First-principles data

Q: What does ωB97M-V/SMD//B3LYP-D4 give for the cleavage of the Mo–O bond by aqueous F⁻ in the MoO2(OH)-OMoO2OH cluster model of MoO3 (microsolvated by 3 extra waters, 1 mol/L etchant, metal binds the entering ligand first) (remark: this method missed its lab check; includes the metal's uptake of water; the metal may hold too few waters; forms with a further bridge, which can be much lower, were left out)?
A: The electronic energy of the pre-reaction complex with respect to the separated reactants is -103.2 kJ mol⁻¹, the electronic energy of the first saddle point (Mo–F bond making with H transfer) relative to the separated-reactant asymptote is -92.8 kJ mol⁻¹, the relative electronic energy of the intermediate with the bond uncleaved and a new ligand other than water at the metal center (separated reactants = 0) is -117.5 kJ mol⁻¹ and the electronic energy of the post-reaction complex with respect to the separated reactants is -99.2 kJ mol⁻¹.

Q: What does harmonic transition-state theory on r2SCAN+rVV10//rev-vdW-DF2 give for the reaction Cu(P(CH3)3)(Cp)* + O* → Cu(cyclo[CCHCHCHCH])(P(CH3)3)* + OH* on Cu(111) (remark: the same calculation in rev-vdW-DF2 missed its lab check on barriers; a lower minimum lies just before the saddle)?
A: The log10 k_fwd (s⁻¹ per site, unit coverages) at 200 °C is 12.3, the log10 k_fwd (s⁻¹ per site, unit coverages) at 300 °C is 12.4 and the log10 k_fwd (s⁻¹ per site, unit coverages) at 400 °C is 12.5.

Task: estimate the HSE06 result for Al-site Sb (SbAl) in α-Al2O3 (space group #167) (charge -3, spin 1/2, about C1 symmetry, nucleus: O with 4 Al at 1.86 to 2.06 Å, 2.92 Å from the atom with the most spin) (remark: this charge is never the stable one).
Answer: p-projected spin magnetization within the atom's PAW sphere 0.024 electrons

Q: What does CCSD(T)//ωB97X-D3(BJ) give for gaseous SnH2F (name: fluorodihydridotin) (remark: not checked against measurements)?
A: The vertical ionization potential is 9.01 eV, the adiabatic ionization potential is 8.05 eV, the E(neutral) − E(anion) with both at the neutral equilibrium geometry is 1.79 eV, the adiabatic EA is 2.38 eV and the anion vertical detachment energy is 2.82 eV.

Q: What does DD-RSH-CAM give for Sb-site P (PSb) in tellurantimony (Sb2Te3)?
A: The P–Te nearest-neighbour bond length for charge 0 is 2.60 Å and the P displacement from the ideal lattice site, charge state 0 is 0.15 Å.

Task: estimate the PBEsol result for a 6-atom Ag cluster on bare cubic TaN(100), distorted (lowest form found, unreacted with the surface) (remark: the same calculation in r2SCAN+rVV10 missed its lab check; a larger cell may hold a lower, longer shape; a soft, vacancy-free slab, unlike the real crystal).
Answer: adatom detachment energy (one atom, final state an isolated adatom) 0.93 eV

Q: What does r2SCAN+rVV10 give for the reaction Si-C + H2O → Si-OH + H-C of one molecule with one Si-C bond in hydrogenated a-SiCN containing 39 atom % H (Si36N22C28H54 supercell) (at one 1.89 Å bond picked for a low product, with the attacked Si bonded to 1 H, 1 N and 2 C, and the leaving C to 1 H and 3 Si at angles of 90°, 110° and 146° to the bond, before the molecule comes) (remark: the glass is a bond-switching model)?
A: The attacked-Si Bader charge is 2.83 e and the Bader charge of the leaving carbon is -2.11 e.

Q: What does r2SCAN give for Si-site As next to O-site F (AsSi–FO) in quartz (SiO2) (space group #154) (energetically preferred configuration in each charge state) (remark: the pair may not be bound; not checked against measurements)?
A: The (2+/0) transition level above the valence band is 0.89 eV, the d(ET − EV)/dp, +2/0 level is 122 meV/GPa and the d(EC − ET)/dp, +2/0 level is -29 meV/GPa.

Task: estimate the HISS result for P on O's site in monoclinic HfO2 (space group P21/c) (on the O site with 3 Hf neighbours at a mean 2.08 Å, net spin 0 μB at charge +1 and 1 μB at charge 0) (remark: it has rearranged away from the named sites; a lower electronic state was found; one charge is never the lowest (negative U); such values missed their lab check).
Answer: Eem for electron capture at q = +1 (vertical, if radiative) 0.31 eV and vertical optical transition energy for electron ionization at q = 0 4.65 eV

Q: What does ωB97X-D3(BJ) give for gaseous GaF2I⁻ (doublet, anion of: difluoroiodogallium)?
A: The ZPVE is 0.110 eV.

Task: estimate the transition-state theory on rev-vdW-DF2//r2SCAN+rVV10 result for the reaction Ta(NMe2)5 → Ta(NMe2)4* + NMe2* (Ta(NMe2)5 = pentakis(dimethylamido)tantalum) at a full inhibitor layer of aniline (bound by aniline → C6H6N* + ½ H2; 2.0 per nm²), less one molecule per cell, on bare W(110) (1.48 nm² cell, gas at 10 Pa) (remark: not checked against measurements; a lower path may exist; with estimated vibrations).
Answer: Arrhenius activation energy at 250 °C, relative to the adsorbed state 0.75 eV, base-10 logarithm of the unimolecular rate constant from the adsorbed state in s⁻¹ at 250 °C 2.3 and log10 of the site-normalized forward reaction rate in s⁻¹ at 250 °C, treating the reaction as irreversible -4.4

Task: estimate the r2SCAN result for P at the Σ19 (116)[1-10] symmetric tilt grain boundary in bcc Mo (one solute atom per 0.61 nm²) (remark: not checked against measurements).
Answer: E(solute at its most stable site on either fracture surface) − E(solute on a substitutional site in bulk Mo) -3.38 eV

Task: estimate the DD-r2SCAN result for Ag at an interstitial site (Ag_i) in β-Si3N4 (energetically preferred configuration in each charge state) (remark: the supercell may bias an open shell's anisotropy; not checked against measurements).
Answer: minimum principal component of the elastic dipole tensor for q = 0 (positive = expansive) 3.3 eV, middle principal value of the elastic dipole tensor Pij at q = 0 (positive = expands the crystal) 10.6 eV and largest principal value of the elastic dipole tensor in charge state 0 (positive for lattice expansion) 10.6 eV

Q: What does r2SCAN+rVV10 give for the band of the antisymmetric C-H stretch of CH3 bonded to N (the lower in wavenumber of 2 such; 5 modes per cell) at the reacting site after the step Si-H* + Hf(NEtMe)4 → Si-Hf(NEtMe)3* + HNEtMe on Si(100)-(2×1), with one H on each dimer atom (1.2 nm² cell) (remark: the product may have lower forms)?
A: The harmonic freq. (intensity-weighted avg.) is 2995 cm^-1, the anharmonic wavenumber estimated from a Morse potential is 2860 cm^-1 and the harmonic wavenumber after deuteration (H → D) is 2217 cm^-1.

Q: What does PBE0-D3(BJ)//ωB97X-D3(BJ) give for the gas-phase dissociative ionization e⁻ + SnMe3(O2CH) → SnMe2(O2CH) + CH3⁺ + 2 e⁻ (remark: not checked against measurements)?
A: The thermochemical threshold Eth(0 K) is 12.88 eV.

Q: What does HSE06 on r2SCAN geometries give for an O atom (bonded to 2 In and 1 Zn; 3.01 Å from the defect) at an O vacancy (charge 0; the missing O was bonded to 2 In and 1 Zn; nearest metals Zn at 1.7 Å, In at 1.8 Å, In at 2.3 Å, Ga at 3.2 Å and Ga at 3.2 Å) in a-InGaZnO4 model prepared by cooling at 270 K/ps (remark: such values missed their lab check; a learned potential made the glass)?
A: The nuclear quadrupole coupling constant C_Q of ¹⁷O is 6.35 MHz.